Computed values

- InAlNSb (space group R3m), under +1.5% shear between [0001] and [11̄00]: DFT (PBE) (remark: doubtful) ⟨vF⟩ 3.953 10⁵ m/s
- simple cubic antimony: SCAN ⟨vF⟩ 16.25 10⁵ m/s
- Nb2SiS (space group Imm2), on the lattice of Nb2GeS: PW91 ⟨vF⟩ 3.116 10⁵ m/s
- ordered Ta₀.₅Nb₀.₅P (space group P6̄m2): DFT (r2SCAN) (remark: doubtful) ⟨vF⟩ 3.387 10⁵ m/s
- HfMoN₂ (hafnium molybdenum nitride) (space group P3̄m1): PW91 ⟨vF⟩ 3.923 10⁵ m/s
- Au-Cd compound AuCd (space group P6̄m2): DFT (PBEsol) (remark: doubtful) ⟨vF⟩ 11.60 10⁵ m/s
- NbN (space group Fm-3m): DFT (r2SCAN) (remark: doubtful) ⟨vF⟩ 8.614 10⁵ m/s
- Cu₂NCl (space group C2): PBE+D3 ⟨vF⟩ 2.187 10⁵ m/s
- KTiPCl (space group R3m): DFT (PBE) ⟨vF⟩ 0.999 10⁵ m/s, maximum spin magnetic moment on a single atom 0.671 μ_B
- MnSnNSb (space group P3m1): DFT (PBE) ⟨vF⟩ 3.659 10⁵ m/s, maximum spin magnetic moment on a single atom 2.958 μ_B
- ordered Sn₀.₅Ge₀.₅ (space group Fm3̄m): DFT (PBEsol) (remark: doubtful) ⟨vF⟩ 13.92 10⁵ m/s
- tin (Sn) (space group Pm3̄m): DFT (PBE) ⟨vF⟩ 13.02 10⁵ m/s